{"formula": "thermal ALD of Co on Co(0001) from Co2(CO)8, then O2", "case": "doses: 10 Pa for 2 s then 100 Pa for 10 s, with 5 s purges", "xc": "a mean-field microkinetic model on r2SCAN+rVV10//rev-vdW-DF2 (worse than guessing on published processes)", "remark": "this model missed its lab check; the growth of metal is probably false, as such processes give oxides; the model has no sink for the precursor's carbon, so any that stays limits growth; unlimited, CVD-like growth from an endless supply of gas, with solid C favoured", "net per-cycle Co growth at 200 °C [atoms/nm²]": 39000, "net per-cycle Co growth at 300 °C [atoms/nm²]": 170000, "net per-cycle Co growth at 400 °C [atoms/nm²]": 160000}
{"formula": "thermal-mode ALD of CoSi2, step 1 Co(CO)3(NO), step 2 SiH2Cl2, on the CoSi2(110) growth surface with both Co and Si in the terminating layer", "case": "doses: 10 Pa for 2 s then 100 Pa for 10 s, with 5 s purges", "xc": "a mean-field microkinetic model on RPBE//rev-vdW-DF2 (worse than guessing on published processes)", "remark": "this model missed its lab check; the model has no sink for the precursor's carbon, so any that stays limits growth; some by-products' volatility is assumed; saturation is unsure, as dense layers rebuild the surface; no growth of CoSi2, with solid SiO2 favoured; that may be false, as this functional puts deposition too far uphill; not yet steady", "net per-cycle Co growth at 400 °C [atoms/nm²]": 0.11, "net per-cycle Si growth at 400 °C [atoms/nm²]": 0.11}